Simulation summary

| crystal | case | theory | remark | relative change of the spacing between the first and second atomic layers on relaxation [%] |
|---|---|---|---|---|
| MnP-type PdSi(001), Si termination, smooth bare surface | cleavage plane chosen to leave the surface layer 0.73 Å above the adjacent (Pd) layer, primitive (1×1) cell | DFT-r2SCAN | - | -5.0 |
| cobalt-terminated (111) surface of B20 CoSi, flat and clean | cleavage plane chosen to leave the surface layer 0.71 Å above the adjacent (Si) layer, primitive (1×1) cell | DFT-r2SCAN | - | -29.1 |
| fluorite CoSi2(110) with a flat, clean surface | surface cell area 120 Å² | DFT-r2SCAN | the bare face reconstructs in this cell | -2.3 |
| D019 Al3Y(0001) with a flat, clean surface | primitive surface mesh | DFT-r2SCAN | - | -0.3 |
| Hf-terminated CuAl2-type Hf2Si(110) with a flat, clean surface | cut with its top layer 0.87 Å above the next (Si) layer, primitive surface cell | DFT-r2SCAN | - | -27.5 |
| Al-terminated Os2Al3-type Os2Al3(001) with a flat, clean surface | cleavage plane chosen to leave the surface layer 1.26 Å above the adjacent (Os) layer, primitive (1×1) cell | DFT-r2SCAN | - | -7.3 |
| clean, atomically flat fcc Rh(111) | surface cell area 100 Å² | DFT-r2SCAN | - | -1.9 |
| Al-terminated θ-CuAl2(001) with a flat, clean surface | primitive surface mesh | DFT-r2SCAN | - | -19.5 |
| hcp Ru(10-13) with a flat, clean surface | cut with its top layer 0.20 Å above the next, primitive surface cell | DFT-r2SCAN | - | 1.3 |
| Pt-terminated I4/mmm Pt2Si(101) with a flat, clean surface | cut with its top layer 0.82 Å above the next (Si) layer, primitive surface cell | DFT-r2SCAN | - | -37.8 |
| C11b MoSi2(110) with a flat, clean surface | 142 Å² surface cell | DFT-r2SCAN | - | -1.9 |
| Al-terminated C15 Al2Y(100) with a flat, clean surface | primitive surface mesh | DFT-r2SCAN | - | -16.6 |
| Al-terminated D022 Al3Ta(001) with a flat, clean surface | primitive surface mesh | DFT-r2SCAN | - | -2.0 |